Simulation summary

Within DD-PBE0 on HSE06 geometries, a B–B defect pair (BC–BC) in beta-SiC (3C polytype, charge -1, spin 1/2, about C2v symmetry, nucleus: Si with 3 C at 1.89 to 1.91 Å and 1 B at 1.96 Å, 1.96 Å from the atom with the most spin, mean of 2 alike) (remark: the isotropic part lacks core polarization) is found to have a Si-29 contact hyperfine constant of -55.9 MHz and a b(²⁹Si) (A∥ = a + 2b) of -11.8 MHz.
Within HSE06 hybrid DFT, a Ga–Mg defect pair (GaSi–MgSi) in quartz (SiO2) (space group No. 154) (charge 0, spin 1/2, about C1 symmetry, nucleus: Si with 4 O at 1.58 to 1.72 Å, 2.42 Å from the atom with the most spin) (remark: the isotropic part lacks core polarization) is found to have a Si-29 contact hyperfine constant of 12.2 MHz and a b(²⁹Si) (A∥ = a + 2b) of -0.65 MHz.
Pt on Si's site next to S on Si's site in diamond cubic Si (space group Fd-3m) (charge 0, spin 1, about C3v symmetry, nucleus: Si with 4 Si at 2.36 Å, 3.8 Å from the atom with the most spin, mean of 6 alike) was studied in DD-PBE0 on HSE06 geometries (remark: the ground state is unsure; sensitive to the k-mesh; rough, as it's sensitive to the k-mesh; the isotropic part lacks core polarization), where its Si-29 contact hyperfine constant equals -19.9 MHz and its b(²⁹Si) (A∥ = a + 2b) equals -1.79 MHz.